DFT results

compound	symmetry	case	method	remark	result
alpha-quartz SiO2	P3221	Mg on Si's site next to interstitial F, in its lowest form at each charge	hybrid DFT (HSE06)	the supercell may bias an open shell's anisotropy; not checked against measurements	change in defect formation energy at -1.5% volumetric strain under hydrostatic deformation, charge state -2, Fermi level at the VBM 72 meV; change in defect formation energy at +1.5% volumetric strain under hydrostatic deformation, charge state -2, Fermi level at the VBM -71 meV; change in defect formation energy at -2% biaxial strain in the (001) plane for charge state -2, with the Fermi level at the VBM 190 meV; formation energy at -1% strain under [100] uniaxial stress relative to the unstrained crystal, charge state -2, energetically most favourable orientation, Fermi level at the valence band maximum 23 meV; formation energy at +1% strain under [100] uniaxial stress relative to the unstrained crystal, charge state -2, energetically most favourable orientation, Fermi level at the valence band maximum -93 meV
C-type Y2O3	-	Zr_Y–Zr_Y center, energetically preferred configuration in each charge state	hybrid DFT (HSE06)	the pair may not be bound; not checked against measurements	change in defect formation energy at -1.5% volumetric strain under hydrostatic deformation, charge state +2, Fermi level at the VBM -195 meV; change in defect formation energy at +1.5% volumetric strain under hydrostatic deformation, charge state +2, Fermi level at the VBM 189 meV; formation energy shift for q = +2 at EF = EV under -2% in-plane biaxial strain on (001), energetically preferred orientation -203 meV; formation energy shift for q = +2 at EF = EV under +2% in-plane biaxial strain on (001), energetically preferred orientation 364 meV; formation energy at -1% strain under [110] uniaxial stress relative to the unstrained crystal, charge state +2, energetically most favourable orientation, Fermi level at the valence band maximum -55 meV; formation energy at +1% strain under [110] uniaxial stress relative to the unstrained crystal, charge state +2, energetically most favourable orientation, Fermi level at the valence band maximum 52 meV
monoclinic HfO2	P21/c	Lu on Hf's site next to Ta on Hf's site, in its lowest form at each charge	hybrid DFT (HSE06)	the supercell may bias an open shell's anisotropy; not checked against measurements	change in defect formation energy at -1.5% volumetric strain under hydrostatic deformation, charge state -1, Fermi level at the VBM 77 meV; change in defect formation energy at +1.5% volumetric strain under hydrostatic deformation, charge state -1, Fermi level at the VBM -62 meV; change in defect formation energy at -2% biaxial strain in the (001) plane for charge state -1, with the Fermi level at the VBM 185 meV; change in defect formation energy at +2% biaxial strain in the (001) plane for charge state -1, with the Fermi level at the VBM -161 meV; formation energy change ΔE_form at the VBM for defect charge -1 (uniaxial stress ∥ [100], -1% strain) 62 meV; formation energy change ΔE_form at the VBM for defect charge -1 (uniaxial stress ∥ [100], +1% strain) -63 meV
4H-SiC	P63mc	As on Si's site next to Ti on Si's site, in its lowest form at each charge	hybrid DFT (HSE06)	not checked against measurements	hydrostatic strain-induced shift in formation energy for charge state q = 0 at ΔV/V = -1.5% 198 meV; hydrostatic strain-induced shift in formation energy for charge state q = 0 at ΔV/V = +1.5% -194 meV; ΔE_form (-2% biaxial strain, (001) plane, q = 0) 552 meV; ΔE_form (+2% biaxial strain, (001) plane, q = 0) -569 meV; formation energy at -1% strain under [100] uniaxial stress relative to the unstrained crystal, charge state 0, energetically most favourable orientation 97 meV; formation energy at +1% strain under [100] uniaxial stress relative to the unstrained crystal, charge state 0, energetically most favourable orientation -131 meV
monoclinic Ga2O3	-	Ti_Ga–Zn_Ga center, energetically preferred configuration in each charge state	hybrid DFT (HSE06)	not checked against measurements	hydrostatic strain-induced shift in formation energy for charge state q = 0 at ΔV/V = -1.5% 80 meV; hydrostatic strain-induced shift in formation energy for charge state q = 0 at ΔV/V = +1.5% -80 meV; ΔE_form (-2% biaxial strain, (001) plane, q = 0) 143 meV; ΔE_form (+2% biaxial strain, (001) plane, q = 0) -158 meV; strain-induced shift in formation energy for charge state q = 0, uniaxial stress along [100], ε = -1% 16 meV; strain-induced shift in formation energy for charge state q = 0, uniaxial stress along [100], ε = +1% -16 meV
monoclinic ZrO2	-	Y_Zr–H_i center, energetically preferred configuration in each charge state	hybrid DFT (HSE06)	not checked against measurements	hydrostatic strain-induced shift in formation energy for charge state q = 0 at ΔV/V = -1.5% 118 meV; hydrostatic strain-induced shift in formation energy for charge state q = 0 at ΔV/V = +1.5% -132 meV; ΔE_form (-2% biaxial strain, (001) plane, q = 0) 338 meV; ΔE_form (+2% biaxial strain, (001) plane, q = 0) -288 meV; strain-induced shift in formation energy for charge state q = 0, uniaxial stress along [100], ε = -1% 40 meV; strain-induced shift in formation energy for charge state q = 0, uniaxial stress along [100], ε = +1% -48 meV
alpha-Al2O3	R-3c	Y_Al–Zr_Al center, energetically preferred configuration in each charge state	hybrid DFT (HSE06)	the supercell may bias an open shell's anisotropy; not checked against measurements	hydrostatic strain-induced shift in formation energy for charge state q = 0 at ΔV/V = -1.5% 628 meV; hydrostatic strain-induced shift in formation energy for charge state q = 0 at ΔV/V = +1.5% -609 meV; ΔE_form (-2% biaxial strain, (001) plane, q = 0) 1649 meV; ΔE_form (+2% biaxial strain, (001) plane, q = 0) -1559 meV; formation energy at -1% strain under [100] uniaxial stress relative to the unstrained crystal, charge state 0, energetically most favourable orientation 281 meV; formation energy at +1% strain under [100] uniaxial stress relative to the unstrained crystal, charge state 0, energetically most favourable orientation -281 meV